DFT results

Compound	Method	Remark	Result
orthorhombic SiSe2(100) on a rhombohedral Bi2Te3(0001) substrate	r²SCAN+rVV10 with HSE06 band edges	-	valence band offset Ev(SiSe2) − Ev(Bi2Te3) -0.97 eV; conduction band offset Ec(SiSe2) − Ec(Bi2Te3) 1.60 eV
orthorhombic ZnSb(001) on a monoclinic Ba2TiO4(001) substrate	r²SCAN+rVV10 with HSE06 band edges	-	valence band offset Ev(ZnSb) − Ev(Ba2TiO4) 4.10 eV; conduction band offset Ec(ZnSb) − Ec(Ba2TiO4) -1.09 eV
tetragonal AlGaAs2(001) [zincblende (100)] on a NaCl-type NdN(100) substrate	r²SCAN+rVV10 with HSE06 band edges	4f levels left out; this method missed its lab check	valence band offset Ev(AlGaAs2) − Ev(NdN) 0.49 eV
Fd-3m Ge(110) on Pnnm FeSe2(101)	r²SCAN+rVV10 with HSE06 band edges	-	valence band offset Ev(Ge) − Ev(FeSe2) 0.75 eV; conduction band offset Ec(Ge) − Ec(FeSe2) -0.13 eV
Pa-3 PtP2(100) on Pbca PdSe2(001)	r²SCAN+rVV10 with HSE06 band edges	-	valence band offset Ev(PtP2) − Ev(PdSe2) -0.57 eV; conduction band offset Ec(PtP2) − Ec(PdSe2) 0.56 eV
half-Heusler ZrCoBi(110) on a cubic antiperovskite Sr3BiN(110) substrate	r²SCAN+rVV10 with HSE06 band edges	this method missed its lab check	valence band offset Ev(ZrCoBi) − Ev(Sr3BiN) -0.52 eV; conduction band offset Ec(ZrCoBi) − Ec(Sr3BiN) 0.15 eV
tetragonal Ga2AsP(001) [zincblende (100)] on a tetragonal ZnGeAs2(100) substrate, lattice match 3	r²SCAN+rVV10 with HSE06 band edges	not checked against measurements	valence band offset Ev(Ga2AsP) − Ev(ZnGeAs2) -0.31 eV; conduction band offset Ec(Ga2AsP) − Ec(ZnGeAs2) 0.43 eV
orthorhombic LiB3O5(100) on a cubic C(110) substrate	r²SCAN+rVV10 with HSE06 band edges	-	valence band offset Ev(LiB3O5) − Ev(C) -2.21 eV; conduction band offset Ec(LiB3O5) − Ec(C) 0.90 eV
mullite-type Bi2Al4O9(001) on an orthorhombic ZnSb(100) substrate	r²SCAN+rVV10 with HSE06 band edges	-	valence band offset Ev(Bi2Al4O9) − Ev(ZnSb) -2.74 eV; conduction band offset Ec(Bi2Al4O9) − Ec(ZnSb) 0.50 eV
hexagonal Si3N4(0001) on a hexagonal ZnS(0001)A [4H polytype] substrate	r²SCAN+rVV10 with HSE06 band edges	this method missed its lab check	valence band offset Ev(Si3N4) − Ev(ZnS) 1.03 eV
rhombohedral GeSb2Te4(0001) on an orthorhombic CdP2(100) substrate	r²SCAN+rVV10 with HSE06 band edges	this method missed its lab check	valence band offset Ev(GeSb2Te4) − Ev(CdP2) 0.39 eV; conduction band offset Ec(GeSb2Te4) − Ec(CdP2) -1.58 eV
chalcopyrite MgGeAs2(001) on a rhombohedral double perovskite Ba2BiSbO6(01-12) substrate	r²SCAN+rVV10 with HSE06 band edges	-	valence band offset Ev(MgGeAs2) − Ev(Ba2BiSbO6) 1.32 eV; conduction band offset Ec(MgGeAs2) − Ec(Ba2BiSbO6) 0.24 eV
inverse perovskite K3AuO(110) on a rhombohedral GeTe(11-20) substrate	r²SCAN+rVV10 with HSE06 band edges	this method missed its lab check	valence band offset Ev(K3AuO) − Ev(GeTe) -0.76 eV; conduction band offset Ec(K3AuO) − Ec(GeTe) 0.05 eV
tetragonal AgGaSe2(101) on a chalcopyrite MgGeAs2(101) substrate, lattice match 2	r²SCAN+rVV10	this method missed its lab check	valence band offset Ev(AgGaSe2) − Ev(MgGeAs2) -0.08 eV
tetragonal BaSrTi2O6(110) [perovskite (100)] on a monoclinic InGa3N4(010) [wurtzite (11-20)] substrate	r²SCAN+rVV10 with HSE06 band edges	-	valence band offset Ev(BaSrTi2O6) − Ev(InGa3N4) -0.93 eV; conduction band offset Ec(BaSrTi2O6) − Ec(InGa3N4) 0.19 eV
rhombohedral Ga2O3(01-12) on an orthorhombic FeSe2(010) substrate	r²SCAN+rVV10 with HSE06 band edges	-	valence band offset Ev(Ga2O3) − Ev(FeSe2) -2.89 eV; conduction band offset Ec(Ga2O3) − Ec(FeSe2) 0.19 eV